First-principles data

Compound; Case; Functional; Remark; O 1s binding energy shift without final-state effects, relative to the O average in the defect-free film [eV]; O 1s BE shift (initial state only, same atom, defective minus pristine) [eV]
amorphous InGaZnO4; "O atom (bonded to 1 In, 1 Ga and 1 Zn; 3.18 Å from the defect) at an O vacancy holding one H (charge -1; as H on metal; the missing O was bonded to 2 In, 1 Ga and 1 Zn; nearest metals In at 1.6 Å, In at 2.0 Å, Zn at 2.2 Å, Ga at 3.3 Å and Ga at 3.4 Å)"; r²SCAN; "not checked against measurements; a learned potential made the glass; metals trap two of the electrons, and in HSE06 such forms are almost never as stable as charge +1; without the cell's charged background, about 0.2 eV higher per unit of positive charge; with the core hole its sign may differ"; -0.06; 0.10